## Ba₄Zn₂AgAl [#25]
PET-OMat-S (machine-learned potential) results
remark: doubtful: the cell and its end members may not have kept one structure
mixing energy relative to Ba₄Zn₃Al and Ba₄Ag₃Al in the Pmm2 structure: 3.240 meV atom⁻¹